Computed values

Formula	System	Method	Remark	Result
amorphous SiO2 with 4.1 OH per nm²	reaction O-H* + Mo(C6H6)2 → O-Mo(C6H6)(C6H6·H)* at a full inhibitor layer of bis(dimethylamino)dimethylsilane (bound by SiMe2(NMe2)2 + H* → SiC4H12N* + C2H7N; 2.1 per nm²), less one molecule per cell,, 1.45 nm² cell, gas at 10 Pa	transition-state theory on r2SCAN+rVV10	not checked against measurements; a spectator ligand has slipped on or left its metal; a structure isn't fully relaxed; one patch of a glass that a learned potential made; the reference layer relaxed to a lower form; the slab has a lower form; with estimated vibrations	log10 of the forward rate per site in s⁻¹, ignoring the reverse reaction (250 °C) -12.6
bare TiN(100) slab	reaction MoCl5 → MoCl4* + Cl* at a full inhibitor layer of thiophene (bound by thiophene → C4H3S* + ½ H2; 3.9 per nm²), less one molecule per cell,, at a gas pressure of 10 Pa, in a 1.78 nm² simulation cell	transition-state theory on rev-vdW-DF2//r2SCAN+rVV10	not checked against measurements; its electronic state is in doubt; with estimated vibrations	log10 of the forward rate per site in s⁻¹, ignoring the reverse reaction (400 °C) 4.1
bare amorphous Al₂O₃ surface	reaction Hf(MeCp)2Me(OMe) → Hf(MeCp)2(OMe)* + Me* (Hf(MeCp)2Me(OMe) = methoxo(methyl)bis(methylcyclopentadienyl)hafnium), at a gas pressure of 10 Pa, in a 1.11 nm² simulation cell	transition-state theory on HSE06-D3(BJ)//r2SCAN+rVV10	r2SCAN+rVV10 missed its lab check on sticking probabilities; no saddle was found; one patch of a glass that a learned potential made; the adsorbed molecule has a nearly broken bond	log10 of the forward rate per site in s⁻¹, ignoring the reverse reaction (250 °C) 4.1
pristine Mo(110)	reaction MoCl5 → MoCl4* + Cl* at a full inhibitor layer of N,N-dimethylaniline (bound by PhNMe2 → C8H10N* + ½ H2; 2.0 per nm²), at a gas pressure of 10 Pa, in a 1.54 nm² simulation cell	transition-state theory on rev-vdW-DF2//r2SCAN+rVV10	not checked against measurements; with estimated vibrations	log10 of the forward rate per site in s⁻¹, ignoring the reverse reaction (400 °C) 4.1